First-principles data

1. SiH2(NMe2)2 adsorbed on Si(100)-(2×1), with one H on each dimer atom, coverage 0.85 × 10¹⁴ cm⁻², molecular state: r2SCAN+rVV10 min. nonbonded d(Si···H), Si in adsorbate, H in surface 2.88 Å